First-principles data

According to r²SCAN, ZrTiNi2 (Amm2) has a reflectivity for light of wavelength 450 nm of 52 %, a reflectivity for light of wavelength 550 nm of 54 %, a reflectivity for light of wavelength 633 nm of 54 % and a reflectivity for light of wavelength 650 nm of 55 %.
At the r2SCAN+rVV10 level, AgIn4SnSe8 (R3m) shows a reflectivity for light of wavelength 450 nm of 32 %, a reflectivity for light of wavelength 550 nm of 29 %, a reflectivity for light of wavelength 633 nm of 26 % and a reflectivity for light of wavelength 650 nm of 26 %.
At the r²SCAN level, HfCuP2 (P4/nmm) shows a reflectivity for light of wavelength 450 nm of 48 %, a reflectivity for light of wavelength 550 nm of 50 %, a reflectivity for light of wavelength 633 nm of 54 % and a reflectivity for light of wavelength 650 nm of 55 %.
According to r²SCAN, Pd6GeAs2 (P-62m) has a reflectivity for light of wavelength 450 nm of 53 %, a reflectivity for light of wavelength 550 nm of 58 %, a reflectivity for light of wavelength 633 nm of 59 % and a reflectivity for light of wavelength 650 nm of 58 %.
According to r²SCAN, Ca6ZnGa5 (Cmmm) has a reflectivity for light of wavelength 450 nm of 55 %, a reflectivity for light of wavelength 550 nm of 64 %, a reflectivity for light of wavelength 633 nm of 67 % and a reflectivity for light of wavelength 650 nm of 67 %.
At the r²SCAN level, Ca3Co4P4 (I-43m) shows a reflectivity for light of wavelength 450 nm of 48 %, a reflectivity for light of wavelength 550 nm of 47 %, a reflectivity for light of wavelength 633 nm of 47 % and a reflectivity for light of wavelength 650 nm of 47 %.
At the r²SCAN level, Ni4ZnGa3 (P4/mmm) shows a reflectivity for light of wavelength 450 nm of 41 %, a reflectivity for light of wavelength 550 nm of 40 %, a reflectivity for light of wavelength 633 nm of 47 % and a reflectivity for light of wavelength 650 nm of 49 %.
At the r²SCAN level, ZrPtCuSi2 (I-4m2) shows a reflectivity for light of wavelength 450 nm of 51 %, a reflectivity for light of wavelength 550 nm of 52 %, a reflectivity for light of wavelength 633 nm of 50 % and a reflectivity for light of wavelength 650 nm of 49 %.
According to r²SCAN, Ca3NiP4 (Immm) has a reflectivity for light of wavelength 450 nm of 30 %, a reflectivity for light of wavelength 550 nm of 31 %, a reflectivity for light of wavelength 633 nm of 37 % and a reflectivity for light of wavelength 650 nm of 39 %.
At the r²SCAN level, Sc5Sn3 (P6_3/mcm) shows a reflectivity for light of wavelength 450 nm of 48 %, a reflectivity for light of wavelength 550 nm of 48 %, a reflectivity for light of wavelength 633 nm of 55 % and a reflectivity for light of wavelength 650 nm of 55 %.
According to r²SCAN, Ca5Al5Sn (P-6m2) has a reflectivity for light of wavelength 450 nm of 56 %, a reflectivity for light of wavelength 550 nm of 59 %, a reflectivity for light of wavelength 633 nm of 54 % and a reflectivity for light of wavelength 650 nm of 54 %.
At the r²SCAN level, LaMgAu4Ga2 (R-3m) shows a reflectivity for light of wavelength 450 nm of 55 %, a reflectivity for light of wavelength 550 nm of 61 %, a reflectivity for light of wavelength 633 nm of 67 % and a reflectivity for light of wavelength 650 nm of 69 %.
At the r²SCAN level, Ta6Rh5Pd (Immm) shows a reflectivity for light of wavelength 450 nm of 56 %, a reflectivity for light of wavelength 550 nm of 60 %, a reflectivity for light of wavelength 633 nm of 57 % and a reflectivity for light of wavelength 650 nm of 56 %.
According to r²SCAN, Y2ScCSb (P4/mmm) has a reflectivity for light of wavelength 450 nm of 31 %, a reflectivity for light of wavelength 550 nm of 33 %, a reflectivity for light of wavelength 633 nm of 40 % and a reflectivity for light of wavelength 650 nm of 43 %.
At the r²SCAN level, ScHf2NbC4 (P2/m) shows a reflectivity for light of wavelength 450 nm of 42 %, a reflectivity for light of wavelength 550 nm of 44 %, a reflectivity for light of wavelength 633 nm of 46 % and a reflectivity for light of wavelength 650 nm of 47 %.
According to r²SCAN, Ba3Pt8Ga (R3m) has a reflectivity for light of wavelength 450 nm of 50 %, a reflectivity for light of wavelength 550 nm of 51 %, a reflectivity for light of wavelength 633 nm of 53 % and a reflectivity for light of wavelength 650 nm of 53 %.
According to r²SCAN, La2PdAl (R3m) has a reflectivity for light of wavelength 450 nm of 58 %, a reflectivity for light of wavelength 550 nm of 56 %, a reflectivity for light of wavelength 633 nm of 61 % and a reflectivity for light of wavelength 650 nm of 61 %.
According to r²SCAN, Y2Pd4GaSn3 (P-4m2) has a reflectivity for light of wavelength 450 nm of 40 %, a reflectivity for light of wavelength 550 nm of 49 %, a reflectivity for light of wavelength 633 nm of 60 % and a reflectivity for light of wavelength 650 nm of 62 %.
According to r²SCAN, HoNi4Cd (F-43m) has a reflectivity for light of wavelength 450 nm of 45 %, a reflectivity for light of wavelength 550 nm of 61 %, a reflectivity for light of wavelength 633 nm of 67 % and a reflectivity for light of wavelength 650 nm of 68 %.
According to r²SCAN, Ni5RhZn6 (Cmmm) has a reflectivity for light of wavelength 450 nm of 49 %, a reflectivity for light of wavelength 550 nm of 59 %, a reflectivity for light of wavelength 633 nm of 61 % and a reflectivity for light of wavelength 650 nm of 61 %.
At the r²SCAN level, BaCu5As3 (Cmcm) shows a reflectivity for light of wavelength 450 nm of 44 %, a reflectivity for light of wavelength 550 nm of 41 %, a reflectivity for light of wavelength 633 nm of 36 % and a reflectivity for light of wavelength 650 nm of 36 %.
According to r2SCAN+rVV10, NiSe2Br (C2/m) has a reflectivity for light of wavelength 450 nm of 43 %, a reflectivity for light of wavelength 550 nm of 46 %, a reflectivity for light of wavelength 633 nm of 49 % and a reflectivity for light of wavelength 650 nm of 50 %.
According to r²SCAN, LaY2Cu2Al7 (R-3m) has a reflectivity for light of wavelength 450 nm of 58 %, a reflectivity for light of wavelength 550 nm of 60 %, a reflectivity for light of wavelength 633 nm of 59 % and a reflectivity for light of wavelength 650 nm of 59 %.
At the r²SCAN level, Ru2Ge (Pnma) shows a reflectivity for light of wavelength 450 nm of 58 %, a reflectivity for light of wavelength 550 nm of 62 %, a reflectivity for light of wavelength 633 nm of 62 % and a reflectivity for light of wavelength 650 nm of 62 %.